Computed values

formula; symmetry; theory; formation energy [eV/atom]; expt.
rhombohedral PdTe; R3m; r²SCAN; -0.4; PdTe (P63/mmc): formation enthalpy -9 kcal/mol (298 K)
monoclinic Na2TeO4; C2/m; r²SCAN; -1.5; Na2TeO4 (phase not stated): formation enthalpy -1.94 eV/atom (298 K)
Ga3SbSe2Br2; Imm2; r²SCAN+rVV10; -0.6; -
monoclinic CsCdSbSe3; Cc; r²SCAN+rVV10; -0.8; -
triclinic (HF)4(ClF); P1; r²SCAN+D4; -1.4; -
orthorhombic Al(HF2)F2; Cccm; r²SCAN; -3.1; -
tetragonal Fe2Pd5In; P4/mmm; r²SCAN; -0.3; -
sulvanite-type Cu3TaS4; P-43m; r²SCAN+rVV10; -0.7; -
tetragonal Li2SbBr4; I4/mmm; PBE; -1.0; -
hexagonal ScMg6AlB4; P-6m2; r²SCAN; -0.2; -
cubic Cs2TlInF6; Fm-3m; HSE06; -2.6; -
trigonal KAu3Te2; P-3m1; r²SCAN+rVV10; -0.3; -
orthorhombic CaHSeI; Ima2; r²SCAN; -1.3; -
Th2AgSi3; Imm2; r²SCAN; -0.6; -
tetragonal Rb6CdBr8F32; P422; r²SCAN+rVV10; -1.7; -
tetragonal Na3TlSe; I4/mmm; r²SCAN+rVV10; -0.8; -
orthorhombic BaGe6; Cmcm; r²SCAN; -0.2; -
WMoB4; P-6m2; r²SCAN; -0.4; -
TlAsS2; R-3m; r²SCAN+rVV10; -0.2; -
MgGa2Br8; I-4m2; r²SCAN+rVV10; -1.1; -
trigonal BaAlGeF; P3m1; r²SCAN+rVV10; -1.8; -
cubic Rb2LiGaF6; Fm-3m; r²SCAN; -3.1; -
trigonal Cs2AgGeBr4Cl2; P-3m1; r²SCAN+rVV10; -1.3; -
rhombohedral Li3AuTe2; R-3c; r²SCAN+rVV10; -0.8; -
orthorhombic CsLuF4; Cmcm; r²SCAN; -3.9; -
orthorhombic LiPO3; Pna21; r²SCAN+rVV10; -2.5; LiPO3 (monoclinic, P2/c): formation enthalpy -1254.8 kJ/mol (298 K)
Hg8Sb3O4F15; P-1; r²SCAN; -1.7; -
breyite (CaSiO3); P-1; r²SCAN; -3.3; formation enthalpy -1567.3 kJ/mol (wollastonite, 298 K)
Cs3CdBr5; I4/mcm; r²SCAN+rVV10; -1.7; -
ZrSnO4; Pca21; r²SCAN; -2.8; -
BaSrCaSeO6; F-43m; r²SCAN; -2.4; -
Rb2(NO2)Br; C2; r²SCAN; -1.3; -